Simulation summary

DFT (r2SCAN) gives F solute atom at the [001] symmetric tilt Σ5 (210) grain boundary in face-centred cubic Rh (A = 0.81 nm² per solute) (remark: not checked against measurements; the host has moments that may be an artifact) a solute segregation energy at the as-cleaved fracture surface, no redistribution to more stable sites, relative to a substitutional site in bulk Rh (negative means attraction to the surface) of -4.16 eV.
DFT (r2SCAN) gives S at the Rh(111)/α-quartz SiO2(0001) coincidence interface with O-terminated SiO2 (one impurity atom per 0.81 nm², near-coincidence match of 13:4 surface cells, in-plane rotation 13.9°, misfit accommodated by straining SiO2 -1.5% and -1.5%) (remark: not checked against measurements; an idealized interface, with no sites tried inside the SiO2; the host has moments that may be an artifact; the fracture surfaces are metastable; the bare oxygen-rich face may have a lower form) a free-surface segregation energy of a solute from a substitutional site in bulk Rh to the Rh fracture surface (negative if bound) of -4.96 eV.
DFT (r2SCAN) gives interfacial Cl at coincident Rh(111)/Ti(0001) (1 solute per 1.00 nm², 16:13 surface unit cell match, twist angle 13.9°, Ti strain 1.6% and 1.6%) (remark: not checked against measurements; an idealized interface, with no sites tried inside the Ti; a lower, rearranged form isn't counted; the conductor would break within itself first) a free-surface segregation energy of a solute from a substitutional site in bulk Rh to the Rh fracture surface (negative if bound) of -5.00 eV.